Calculated properties

## orthorhombic AuGe4 (space group Ccce), (010) plane strained biaxially by -1.2%
r²SCAN results
a-axis length: 5.884 angstrom
b lattice parameter: 10.87 angstrom
lattice parameter c: 5.895 angstrom
density: 8.588 g/cm³
average distance from each atom to its closest neighbor: 2.617 angstrom
minimum first-shell coordination distance d_min of Ge: 2.604 angstrom

## tetragonal SrMgAg5 (space group I-4m2), (001) plane strained biaxially by +0.5%
r²SCAN results
a-axis length: 7.301 angstrom
lattice parameter c: 5.466 angstrom
density: 7.424 g/cm³
average distance from each atom to its closest neighbor: 2.848 angstrom
minimum first-shell coordination distance d_min of Mg: 2.733 angstrom
longest Mg bond length in the first coordination shell: 2.978 angstrom